First-principles data

CuBaPTe$_4$ (space group I$\bar{4}$, #82) / DFT (r2SCAN) / mass density 4.774 g/cc / average nearest-neighbor distance 2.655 angstrom / lattice parameter along the a axis 7.857 angstrom / cell parameter along the c axis 8.365 angstrom / mean bond length between the Te site and its 2 nearest neighbours 2.518 angstrom